First-principles data

H-passivated Si(100)-2×1 surface made up of H–Si–Si–H dimers, gain peak (mostly the antisymmetric C-H stretch of CH3 bonded to N; the higher in wavenumber of 2 such) in the infrared difference spectrum (after less before, reacting groups only, field normal to the surface, 20 cm-1 line width) of the step Si-H* + HfCp(NMe2)3 → Si-Hf(C5H5)(NMe2)2* + HNMe2, cell area 1.2 nm²
functional: r2SCAN+rVV10
remark: not checked against measurements; this method's intensities are noisy on Si and Ge, and weak ones by twofold or more; the product may have lower forms
IR intensity gain per cell, expressed as a single line of equal peak height: 2.8 km/mol